First-principles data

compound  system  functional  remark  O-O bond length [Å]  highest harmonic wavenumber of the defect's atoms, with the host held [cm-1]  mean Bader charge of that O [e]
interstitially incorporated O2 molecule in underdense amorphous InGaZnO4 (density 4.75 g cm⁻³)  q = 0, O2 (triplet), no M–O bonds (M = metal)  r2SCAN  a learned potential made the glass  1.205  1608  -0.01